| crystal | case | functional | result |
|---|---|---|---|
| second intermediate in the aqueous cleavage of the Si-Si bond of SiF3-Si(SiH3)(GeH3)2 (a cluster model of SiGe) by HF2⁻ | 3 further explicit waters, etchant at 1 mol/L, associative path; at this point: adduct | B3LYP-D4/C-PCM | interatomic distance r(Si-Si) for the bond to the departing group 2.411 angstrom |
| transition state in the aqueous cleavage of the Si-Si bond of SiH2(SiH3)-SiH3 (a cluster model of silicon) by water | 2 further explicit waters, in pure water, direct path with no adduct; at this point: Si-O forms, Si-Si breaks and H transfer | B3LYP-D4/C-PCM | interatomic distance r(Si-Si) for the bond to the departing group 2.937 angstrom; magnitude of the imaginary vibrational frequency 106 cm^-1; interatomic distance r(Si-O) for the developing bond 1.724 angstrom; ∠(incoming group···central atom–leaving group) 83 degrees |
| earliest transition state on the aqueous HO2⁻ oxidation path of the Si-Si bond of the silicon cluster Si(SiH3)(OH)2-SiH3 | 6 further explicit waters, etchant at 1 mol/L, multistep oxidation; at this point: Si-O forms | B3LYP-D4/C-PCM | interatomic distance r(Si-Si) for the bond to the departing group 2.393 angstrom; magnitude of the imaginary vibrational frequency 92 cm^-1; interatomic distance r(Si-O) for the developing bond 2.179 angstrom; ∠(incoming group···central atom–leaving group) 178 degrees |
| the second transition state in the aqueous cleavage of the Si-Si bond of SiF3-SiH2PH2 (a cluster model of phosphorus-doped silicon) by HF | 3 further explicit waters, etchant at 1 mol/L, associative path; at this point: Si-Si breaks and H transfer | B3LYP-D4/C-PCM | interatomic distance r(Si-Si) for the bond to the departing group 3.101 angstrom; magnitude of the imaginary vibrational frequency 162 cm^-1 |
| third transition state in the aqueous cleavage of the Si-Si bond of Si(OH)3-SiH2F (a cluster model of silicon) by HF | 3 further explicit waters, etchant at 1 mol/L, associative path; at this point: 3 H transfers | B3LYP-D4/C-PCM | interatomic distance r(Si-Si) for the bond to the departing group 4.089 angstrom; magnitude of the imaginary vibrational frequency 753 cm^-1 |
| third transition state in the aqueous cleavage of the Si-Si bond of SiF-Si at a corner of a ten-atom cage cut from silicon and capped with H, as on a (111) face (a cluster model of silicon) by F⁻ with NH4⁺ | 3 further explicit waters, etchant at 1 mol/L, its parts already together, associative path; at this point: H transfer | B3LYP-D4/C-PCM | interatomic distance r(Si-Si) for the bond to the departing group 4.239 angstrom; magnitude of the imaginary vibrational frequency 873 cm^-1 |
| the second transition state in the aqueous cleavage of the Si-Si bond of Si(SiH3)(OH)2-SiH3 (a cluster model of silicon) by water | 4 further explicit waters, in pure water, direct path with no adduct; at this point: H transfer | B3LYP-D4/C-PCM | interatomic distance r(Si-Si) for the bond to the departing group 4.189 angstrom; magnitude of the imaginary vibrational frequency 552 cm^-1 |
| second transition state in the aqueous cleavage of the Si-Si bond of Si(OH)F-Si on an edge of a ten-atom cage cut from silicon and capped with H, as on a (100) face (a cluster model of silicon) by F⁻ with NH4⁺ | 3 further explicit waters, etchant at 1 mol/L, its parts already together, associative path; at this point: Si-Si breaks | B3LYP-D4/C-PCM | interatomic distance r(Si-Si) for the bond to the departing group 3.494 angstrom; magnitude of the imaginary vibrational frequency 49 cm^-1 |
| Si(OH)3-SiH2PH2(aq) | initial state, bond at the dash not yet attacked | B3LYP-D4/C-PCM | interatomic distance r(Si-Si) for the bond to the departing group 2.340 angstrom |
| third transition state in the aqueous cleavage of the Si-Si bond of Si(SiH3)2F-SiH3 (a cluster model of silicon) by water (helped by NH3) | 3 further explicit waters, etchant at 1 mol/L, associative path; at this point: H transfer | B3LYP-D4/C-PCM | interatomic distance r(Si-Si) for the bond to the departing group 3.976 angstrom; magnitude of the imaginary vibrational frequency 887 cm^-1 |
| TS2 of Si–Si bond oxidation by HO2⁻(aq), SiH2(SiH3)–SiH3 silicon model cluster | 2 further explicit waters, etchant at 1 mol/L, multistep oxidation; at this point: Si-O forms, Si-Si breaks, O-O breaks and H transfer | B3LYP-D4/C-PCM | interatomic distance r(Si-Si) for the bond to the departing group 2.465 angstrom; magnitude of the imaginary vibrational frequency 528 cm^-1; interatomic distance r(Si-O) for the developing bond 2.507 angstrom; ∠(incoming group···central atom–leaving group) 42 degrees |